formula, space group, system, method, calculated E_g^dir [eV], experiment
Na2La2Si3O10, I4/mmm, -2.4% biaxial strain in the (001) plane, B3LYP, 5.427, -
ordered Zr₀.₂₅Ti₀.₇₅O₂, "Cm, No. 8", -, DFT (PBEsol), 2.593, -
GeSi₂, "I4̄m2, No. 119", uniaxially strained by -1% along [001], HSE06@PBE, 1.027, -
Mg₂GeSiO₆, "Cc, No. 9", -, AM05, 3.445, -
ordered AlAs₀.₅P₀.₅, "R3m, No. 160", -, AM05, 2.162, -
ordered W₀.₇₅Mo₀.₂₅O₃, "I4mm, No. 107", -0.5% equibiaxial strain in (001), HSE06@PBE, 2.013, -
cubic K3Sb, Fm-3m, on the lattice of K3Bi, DFT (LDA), 0.836, "K3Sb (cubic, Fm-3m): band gap 1.4 eV (p-type)"
Ga₃Al₂PAs₄, "R3m, No. 160", -, hybrid DFT (HSE06), 1.733, -
4H-zinc sulphide, -, "initial space group P63mc, form 1", HSE06@PBE, 3.197, band gap 3.85 eV (4H)
Pb2BiTaO6, R-3, -, HSE06@PBE, 2.996, -
Pb₂OFCl, "Cmme, No. 67", -, DFT (PBE), 2.767, -
Zn₄SSe₂Te, "Pmm2, No. 25", uniaxially strained by +2% along [100], AM05, 1.079, -